DFT results

rhombohedral ordered Fe2Se1.5S1.5 [R32] was studied in LDA (remark: doubtful: it includes the strain energy of another functional's geometry), where its ΔH_mix relative to Fe2Se3 (R-3c) and Fe2S3 (R-3c) equals 14.75 meV per atom.